Crystal	Space group	Method	Result
tetragonal zinc beryllium selenide (Zn3BeSe4)	#121	DFT-r2SCAN	number of 3d electrons per zinc atom in filled states 10; Zn 3d-band center vs. VBM (occupied states) -6.39 eV; number of 4p electrons per selenium atom in filled states 5.0; Se 4p-band center vs. VBM (occupied states) -2.55 eV
orthorhombic Cr-Rh compound CrRh	#65	DFT-r2SCAN	largest magnetic moment from the spin density integrated over an atomic sphere 2.65 μB
ScZrCS	P-3m1	DFT-r2SCAN	unscreened Drude ħω_p 2.83 eV; unscreened plasma energy (minimum over polarisation directions) 0.71 eV; position of the lowest plasmon resonance 19.79 eV; solar absorptance at zero transmittance 56 %; luminous transmittance T_lum for a 10 nm thin film 40 %; hyperbolic spectral bandwidth Δ(ħω) 0.59 eV
rhombohedral Cs-Rb-Bi compound CsRbBi	#160	r2SCAN+rVV10	m_e* 0.33 m_e